Simulation summary

Compound, Case, Theory, Remark, "O 1s binding energy shift without final-state effects, relative to the O average in the defect-free film [eV]", "Initial-state contribution to the O 1s binding energy shift, referenced to the same atom with no defect present [eV]"
low-density a-InGaZnO4 model with ρ = 5.53 g·cm⁻³, "O atom (bonded to 2 In and 1 Zn; 3.89 Å from the defect) at an O vacancy (charge +2; the missing O was bonded to 2 In and 1 Ga; nearest metals In at 2.2 Å, Ga at 2.3 Å, In at 2.4 Å, In at 3.3 Å and Ga at 3.6 Å)", DFT-r2SCAN, "not checked against measurements; a learned potential made the glass; without the cell's charged background, about 0.2 eV higher per unit of positive charge; with the core hole its sign may differ", 0.38, 0.30